First-principles data

| Compound | Method | Remark | Density of states within about 0.2 eV of the Fermi level [states/eV per atom] | Mean Fermi velocity [10⁵ m/s] | Spin polarisation near the Fermi level [%] | Largest spin moment on one atom [μB] | observed |
|---|---|---|---|---|---|---|---|
| AlB2-type manganese diboride | WC | not the ground state | 0.405 | 3.981 | 6.46 | 1.997 | ordered moment = 2.6 μB (for Mn, 77 K) |